{"compound": "TiO2", "space_group": "Pnma", "system": "N substituting for O (2-fold site), 12.5% N", "method": "DFT (r2SCAN)", "M_tot per cell [Bohr magnetons]": 1, "largest single-site spin moment (m_max) [Bohr magnetons]": 0.297}
{"compound": "ordered Sc₀.₂₅In₀.₅Al₀.₂₅N", "system": "(010) thin film, about 8 Å thick (on the ordered crystal's own axes), with As for the outermost N", "method": "HSEsol", "calculated E_g^dir [eV]": 1.897}